Simulation summary

Within HSE06+D3, WTeSe (P-6m2, hexagonal) is found to have a heat of formation of -0.35 eV per atom.